Simulation summary

formula; case; method; mean bond length from In to the ligand's alcohol OH [Å]; mean In–N_amine distance [Å]; average In–Ow bond distance [Å]; number of H-bonds donated to outer-shell waters; number of hydrogen bonds accepted from outer-sphere water molecules
[In(C6H15NO3)(H2O)3]³⁺ complex in water; "capped octahedral, singlet, ligand bound by 3 alcohol OH and 1 amine N, protonated at coordinated alcohol O ×3; ligand, in any protonation state: triethanolamine"; B3LYP-D4/C-PCM with 12 explicit outer waters; 2.251; 2.416; 2.234; 9; 1